Calculated properties

formula  symmetry  case  theory  result
trigonal Ga3NPAs  #156  at 10 GPa  HLE17  DOS near E_F (about ±0.2 eV) 0.073 states/eV per atom
Be3PbS3Se  P3m1  -  BLYP+U  lowest zone-centre optic mode frequency (negative when imaginary) 20.56 cm-1